First-principles data

With PBEsol, we obtain for the (001) surface of Ta4InTe4Se4 in F-43m (5.5 Å film) a workfunction of 4.51 eV.

With r2SCAN, we obtain for the FeB-type hafnium monosilicide (100) surface (3.4 Å film) a workfunction of 3.09 eV.

Calculations on a neutral Zr vacancy in a sheet of zirconium disulfide (under -0.75% of biaxial strain in its plane, 36-atom cell) with PBEsol (remark: doubtful) yield a workfunction of 6.55 eV.

Calculations on a freestanding sheet of 1T-titanium diselenide (1 layer) with r2SCAN yield a workfunction of 5.42 eV.

Calculations on a (111)-oriented film of Al3Co (about 11 Å thick, with In for the outermost Al) with LDA yield a workfunction of 3.95 eV.

With LDA, we obtain for the Zr3C2N (10-10) surface in P6_322, no. 182 (14.6 Å film) a workfunction of 3.51 eV.

Calculations on a (110)-oriented film of gold (about 13 Å thick, with Pt for the outermost Au) with PBEsol yield a workfunction of 5.26 eV.

With LDA, we obtain for the TaVH (010) surface in Fdd2, no. 43 (4.5 Å film) a workfunction of 4.41 eV.

Calculations on the nickel monosilicide (010) surface in Pmmn, no. 59 (14.6 Å film) with PBEsol yield a workfunction of 4.91 eV. In experiments on NiSi (Pnma), the work function is 4.84 eV.

Calculations on the C40 niobium disilicide (0001) surface in P6_422, no. 181 (13.1 Å film) with r2SCAN yield a workfunction of 4.02 eV. In experiments on NbSi2 (P6222), the work function is 4.2 eV.

Calculations on the RuCoNiAl (110) surface in F-43m, no. 216 (6.1 Å film) with PBEsol yield a workfunction of 4.89 eV.

With LDA, we obtain for the Ti2Ag (001) surface in I4/mmm, no. 139 (11.8 Å film) a workfunction of 4.27 eV.

Calculations on the (100) surface of Ti2GeSi3 in C2 (6.4 Å film) with PBE yield a workfunction of 4.23 eV.

Calculations on the (100) surface of TiVO4 in Cmmm (9.7 Å film) with PBE yield a workfunction of 5.89 eV.

With PBEsol, we obtain for the (100) surface of IrCoGe2 in P21 (9.5 Å film) a workfunction of 4.73 eV.

With PBE, we obtain for the PtPd2Ni3Si3 (010) surface in Amm2, no. 38 (15.9 Å film) a workfunction of 4.72 eV.